Calculated properties

Calculations on Rb3SnS3 (C2/m) with r²SCAN + spin-orbit coupling yield a r2SCAN gap with the coupling of 2.58 eV.

With DFT-r2SCAN, we obtain for La2CuZnO6 (R-3) a quadrupole coupling size (Cu) of 1.18 MHz, a highest NQR line (Cu) of 0.588 MHz, a field gradient Vzz (Zn) of 0.69 ×10²¹ V/m², a field gradient's asymmetry (Zn) of 0.00, a quadrupole coupling size (Zn) of 2.03 MHz and a highest NQR line (Zn) of 0.609 MHz.

With r²SCAN+U, we obtain for Sr3LuCrO6 (R-3c) an electron mass (in the ab plane) of 2.9 m_e and an electron mass (along c) of 1.6 m_e.

Calculations on Rb2KIrCl6 (P-3m1) with r²SCAN+rVV10 yield a volume of 31.5 Å³ per atom.

Calculations on Sr2FeGaO5 (Cmc21) with r²SCAN+U yield a mean Bader charge (Sr) of 1.60 e, a mean Bader charge (Fe) of 1.81 e, a mean Bader charge (Ga) of 1.86 e and a mean Bader charge (O) of -1.37 e.

With r²SCAN+rVV10, we obtain for ordered Cs0.25K0.75I (P2/c) a calculated least direct gap of 4.48 eV and a calculated band gap with spin-orbit coupling of 4.17 eV.

With r²SCAN+rVV10, we obtain for Sr2CdAsP (Cmc21) a bulk over shear modulus of 1.60, a longitudinal sound speed of 4.31 km/s, a transverse sound speed of 2.52 km/s, a mean sound speed of 2.79 km/s, a Debye temperature of 275 K and a minimum lattice thermal conductivity of 0.57 W/(m K).

Calculations on Ag4MgO6 (R-3m) with r²SCAN + spin-orbit coupling yield a r2SCAN gap with the coupling of 0.09 eV.

Calculations on SrRh6Sn3Sb (P-6m2) with DFT-r2SCAN yield a plasma frequency of 3.30 eV, a rms Fermi velocity of 4.69 ×10⁵ m/s, a resistivity times mean free path of 21.8 ×10⁻¹⁶ Ω m², a lowest plasma frequency of 2.99 eV, a highest plasma frequency of 3.45 eV and a resistivity times mean free path along best axis of 20.3 ×10⁻¹⁶ Ω m².

Calculations on CaAg10Al2 (Fmmm) with DFT-r2SCAN yield a plasma frequency of 5.28 eV, a rms Fermi velocity of 8.32 ×10⁵ m/s, a resistivity times mean free path of 15.4 ×10⁻¹⁶ Ω m², a lowest plasma frequency of 5.11 eV, a highest plasma frequency of 5.46 eV and a resistivity times mean free path along best axis of 14.4 ×10⁻¹⁶ Ω m².

Calculations on BiMg2O2(PO4) (Cmcm) with GW (G₀W₀@r²SCAN) yield a calculated band gap of 6.10 eV.

Calculations on C16H28Cl2N4NiO8 (P-1) with r²SCAN+rVV10 yield an electron effective mass of 44.00 electron masses.